Compound  Symmetry  System  Theory  Remark  Result
wurtzite InN  P63mc  Ta interstitial  DFT-HSE06  a lower state may be missing; a further charge may be stable; this method missed its lab check  lowest thermodynamically stable charge state 0.00 e
Rh  Fm-3m  free-standing 2.28 nm thick (100) film, 12 atomic layers  RPBE on rescaled r2SCAN geometries  not checked against measurements  E − E_bulk per atom at 0 K 0.163 eV/atom; excess energy normalized by the nominal surface area at 0 K 2.11 J m⁻²
splitting of a free, rearranged TiCl3(OCH2CF3)⁺ ion into neutral TiCl2(OCH2CF3) and a singly charged chlorine cation  -  -  ωB97M-V//ωB97X-D3(BJ)  not checked against measurements  energy of dissociation at 0 K 6.03 eV
α-cristobalite SiO2(101) with 4.9 single silanols per nm²  -  reaction O-SiHCl2* + H → O-SiHCl* + HCl (ligand's removal by a hydrogen atom; following O-H* + SiHCl3 → O-SiHCl2* + HCl; the grafted Si is bonded to one O of the surface), 1.63 nm² cell  HSE06-D3(BJ)//r2SCAN+rVV10 with a ωB97M-V cluster correction  not checked against measurements  reaction barrier with respect to the adsorbed initial state 0.94 eV; ΔE‡ relative to separated reactants 0.94 eV; activation barrier for the reverse reaction, starting from the adsorbed products 0.86 eV; maximum rise in energy from any state to a later one on the full reaction and desorption profile 0.94 eV
sapphire (Al2O3)  -  interstitial O next to C at the Al position, charge +1, atom: O with 1 C at 1.41 Å and 1 O at 1.47 Å, part of the defect  PBEsol ΔSCF on r2SCAN geometries  such values missed their lab check  O 1s core-electron binding energy shift (ΔCEBE) relative to the pristine lattice 2.58 eV
SrRu2As2  I4/mmm  r2SCAN structure  r2SCAN + SOC + Boltzmann transport with a constant relaxation time  the same calculation in r2SCAN missed its lab check on Hall coefficients for a constant mean free path; the mean Hall coefficient's sign depends on the scattering that is assumed  295 K ordinary Hall coeff. (low field, B along a, − for electrons, + for holes) 4.52 ×10⁻¹⁰ m³/C; low-field ordinary R_H (295 K, H ∥ c) -10.4 ×10⁻¹⁰ m³/C; 295 K ordinary Hall coeff. (low field, avg. over directions, − for electrons, + for holes) -0.444 ×10⁻¹⁰ m³/C
the gas-phase dissociation BF3(PMe3) → BF2(PMe3) + F  -  -  B2GP-PLYP-D3(BJ)//ωB97X-D3(BJ)  not checked against measurements  0 K bond dissociation energy 6.91 eV
fluorinated wurtzite ZnO (10-10) surface with an F coverage of 11.9 nm⁻²  -  reaction Zn(SCH3)* + F* + CH3SH(g) → Zn(SCH3)2* + HF(g) at a top Zn atom (originally bonded to 4 F and 1 O), simulation cell with a 1.34 nm² cross-section parallel to the surface  RPBE//r2SCAN+rVV10  not checked against measurements; the surface is metastable, as it has a lower form  ΔE of ligand uptake 0.11 eV
Pt2B (platinum boride)  P63/mmc  cell and coordinates from the r²SCAN meta-GGA  HSE06 + Boltzmann transport with a constant relaxation time  the same calculation in r2SCAN missed its lab check on Hall coefficients for a constant mean free path; the lattice has imaginary phonons at 295 K in one or more functionals  295 K ordinary Hall coeff. (low field, B along a, − for electrons, + for holes) 0.235 ×10⁻¹⁰ m³/C; low-field ordinary R_H (295 K, H ∥ c) 1.60 ×10⁻¹⁰ m³/C; 295 K ordinary Hall coeff. (low field, avg. over directions, − for electrons, + for holes) 0.689 ×10⁻¹⁰ m³/C
methyl-terminated OSG (SiCOH) with Me/Si = 1.0 (Si22C22O33H66 cell)  -  one HF molecule, at the migration bottleneck of one glass model, centred 1.89 Å from the nearest atom before gas insertion, tightest contact 2.02 Å from guest H to host H  rev-vdW-DF2 on r2SCAN+rVV10 geometries  not checked against measurements; the glass is a bond-switching model; a lower path may be missing; the top is approximate, as no saddle converged  permeation activation energy E_P (maximum along the most favorable pathway through the glass, measured from the free gas) -0.10 eV; percolation barrier for diffusion through the glass, measured from the deepest site 0.42 eV
gas-phase reaction Ti(N(CH3)2)3Cp → Ti(CH3NCH2)(N(CH3)2)Cp + HN(CH3)2  -  -  CCSD(T)//PBE0-D3(BJ)  the same calculation in ωB97M-V missed its lab check on main-group barriers; the saddle lies below the separated products  ΔH‡_298 (single step) 120.0 kJ mol⁻¹
H2O2 adsorbed on Mo(110)-(2×1)-O with 0.5 ML O in threefold hollows  -  molecular adsorption, coverage 0.89 nm⁻²  rev-vdW-DF2  at best metastable, as a reacted form is lower in r2SCAN+rVV10  min. d(O–Mo), adsorbate O to surface Mo 2.30 Å